Computed values

We ran r2SCAN meta-GGA on LaPbAlNbO6 [F-43m] and found that its calculated band gap is 0.00 eV. When AgAuI2 [R3m] is calculated with DFT (PBEsol) (remark: doubtful: the gap is so narrow that the bands may be crossed or inverted), the calculated band gap is 0.13 eV. When InGaSSe [R3m] (+3% uniaxial strain along [11-20], other dimensions held) is calculated with PBE+D3(BJ), the calculated band gap is 0.51 eV. When a sheet of WSeO6 is calculated with HSEsol, the calculated band gap is 0.00 eV. We ran DFT (PBE) on Al2AsSb [F-43m] (-1.5% (001) biaxial strain, out-of-plane dimension fixed) and found that its calculated band gap is 0.56 eV. When Sn3Y [Fm-3m] is calculated with rev-vdW-DF2, the calculated band gap is 0.00 eV. When wurtzite AlN is calculated with r2SCAN+SOC, the calculated band gap is 4.67 eV. Measurements on AlN (P63mc) find a band gap of 6.2 eV (2H, direct). We ran WC on WTi [Cmmm] (-1% (001) biaxial strain) and found that its calculated band gap is 0.00 eV.